First-principles data

formula  space group  system  functional  remark  energy of formation [eV]
Ni12PtFe2Mn  I4/mmm, tetragonal  neutral iron-site vacancy (V_Fe), 32-atom cell, from the pure elements  SevenNet-0 (machine-learned potential)  -  1.28
PtMg11Sr  P-1, triclinic  neutral antisite strontium on the magnesium sublattice (Sr_Mg) (next to 8 Mg and 2 Pt), 26-atom cell, from the pure elements  vdW-DF-cx  doubtful: it includes the strain energy of another functional's geometry  1.18
Ga3PdSc4  Pmm2, orthorhombic  neutral gallium-site vacancy (V_Ga) (site 1 of 3), 32-atom cell, from the pure elements  hybrid DFT (HSE06)  doubtful: it includes the strain energy of another functional's geometry  2.09
InAl5P2As4  P1  neutral As vacancy (site 3 of 4), 24-atom cell, from the pure elements  hybrid DFT (HSE06)  doubtful: it includes the strain energy of another functional's geometry  3.99
AlGa3P3As  Pmm2, orthorhombic  neutral antisite arsenic on the phosphorus sublattice (As_P) (site 4 of 6), 32-atom cell, from the pure elements  DFT (r2SCAN)  -  0.21
Ni9Fe2Cr  P4/mmm, tetragonal  neutral chromium-site vacancy (V_Cr), 48-atom cell, from the pure elements  DFT (PBEsol)  -  1.37
Ga2Ni3La2  P2_1/m, monoclinic  neutral lanthanum-site vacancy (V_La) (12-fold site), 28-atom cell, from the pure elements  AM05  doubtful: it includes the strain energy of another functional's geometry  3.26
ZnPtRhNb  I-4m2, tetragonal  neutral antisite zinc on the platinum sublattice (Zn_Pt), 32-atom cell, from the pure elements  DFT (r2SCAN)  -  1.59
Ta2SnPtSe8  P3m1, trigonal  neutral selenium-site vacancy (V_Se) (site 7 of 8), 36-atom cell, from the pure elements  rev-vdW-DF2  -  2.64
Pt4CaP2  P4_2/mnm, tetragonal  neutral antisite calcium on the platinum sublattice (Ca_Pt), 28-atom cell, from the pure elements  DFT-LDA  doubtful: it includes the strain energy of another functional's geometry  -1.14
KRb2OCl  Cmcm, orthorhombic  neutral rubidium-site vacancy (V_Rb), 30-atom cell, from the pure elements  SOGGA  doubtful: it includes the strain energy of another functional's geometry  1.92
Zn13Al2  R-3m  neutral Zn vacancy (6-fold site), 30-atom cell, Al-rich  PET-OMat-S (machine-learned potential)  -  0.42
Nb2Pd9Sb  P4/mmm  neutral Nb vacancy, 24-atom cell, from the pure elements  DFT-LDA  doubtful: it includes the strain energy of another functional's geometry  2.29
Ga2Sc5Te  Fmmm, orthorhombic  neutral gallium-site vacancy (V_Ga), 32-atom cell, from the pure elements  r2SCAN+SOC  doubtful: it includes the strain energy of another functional's geometry  2.47
ZnCaSrPAs  Cmc2_1, orthorhombic  neutral antisite zinc on the phosphorus sublattice (Zn_P), 30-atom cell, from the pure elements  r2SCAN+D3(BJ)-ATM  doubtful: it includes the strain energy of another functional's geometry  3.67
Mg2Cd4HgSe7  R3m  neutral Mg vacancy (site 2 of 2), 42-atom cell, from the pure elements  DFT (PBEsol)  -  4.99
PdIr2Y3  Cmmm, orthorhombic  neutral antisite palladium on the yttrium sublattice (Pd_Y) (8-fold site), 24-atom cell, from the pure elements  DFT (PBEsol)  -  1.61
In2Al5Sb7  I-4m2  neutral Al vacancy (site 3 of 3), 28-atom cell, from the pure elements  hybrid DFT (HSE06)  doubtful: it includes the strain energy of another functional's geometry  3.21
TiHfS2Se2  C2/m, monoclinic  neutral antisite hafnium on the titanium sublattice (Hf_Ti), 36-atom cell, from the pure elements  MACE-MPA-0+D3(BJ) (machine-learned potential)  -  -0.71
Y5SiSe5  P-1, triclinic  neutral selenium interstitial (Se_i), 33-atom cell, from the pure elements  DFT-LDA  doubtful: it includes the strain energy of another functional's geometry  0.18
InPdTiMg  P4mm, tetragonal  neutral indium-site vacancy (V_In), 32-atom cell, from the pure elements  MACE-MPA-0 (machine-learned potential)  -  1.17
Fe7B3  P63mc  neutral C interstitial, 40-atom cell, Fe-rich  DFT-LDA  doubtful: it includes the strain energy of another functional's geometry  -0.04
Zn6CdSe7  R3m, rhombohedral  neutral oxygen interstitial (O_i), 42-atom cell, from the pure elements  hybrid DFT (HSE06)  doubtful: it includes the strain energy of another functional's geometry  0.34
Pd14MnW  P4/mmm, tetragonal  neutral antisite tungsten on the palladium sublattice (W_Pd) (site 3 of 5), 32-atom cell, from the pure elements  hybrid DFT (HSE06)  doubtful: it includes the strain energy of another functional's geometry  -0.24
Cu4PdCa2Ge3  P-4m2, tetragonal  neutral germanium-site vacancy (V_Ge) (5-fold site), 30-atom cell, from the pure elements  r2SCAN+SOC  doubtful: it includes the strain energy of another functional's geometry  1.11
SnPtRuSc  I-4m2, tetragonal  neutral antisite platinum on the tin sublattice (Pt_Sn), 32-atom cell, from the pure elements  DFT (PBEsol)  -  0.82
Zn5CdS6  R3, rhombohedral  neutral sulfur interstitial (S_i), 24-atom cell, from the pure elements  DFT-LDA  -  1.57
Sn2Si5  C2/m  neutral Si vacancy (site 2 of 5), 42-atom cell, Sn-rich  r2SCAN+rVV10  doubtful: it includes the strain energy of another functional's geometry  1.86
PdCuLaSb2  P4/nmm, tetragonal  neutral antisite copper on the antimony sublattice (Cu_Sb) (4-fold site), 40-atom cell, from the pure elements  optB88-vdW  doubtful: it includes the strain energy of another functional's geometry  -0.31
Sn3Ta2S2Se8  P3m1, trigonal  neutral selenium-site vacancy (V_Se) (site 6 of 8), 45-atom cell, from the pure elements  DFT-LDA  doubtful: it includes the strain energy of another functional's geometry  1.25
AlAuLa  Imm2, orthorhombic  neutral lanthanum-site vacancy (V_La) (12-fold site), 24-atom cell, from the pure elements  hybrid DFT (HSE06)  doubtful: it includes the strain energy of another functional's geometry  3.35
W4NbTa3  Pmmm, orthorhombic  neutral tantalum-site vacancy (V_Ta) (site 1 of 2), 32-atom cell, from the pure elements  DFT (PBEsol)  -  5.12